| formula | symmetry | theory | mean electron effective mass [m_e] |
|---|---|---|---|
| As4 Mg2 Si1 Sn1 | I4̄ | DFT-LDA | 0.10 |
| Al1 O6 Si1 Ta1 | P4₂nm | r2SCAN meta-GGA | 0.98 |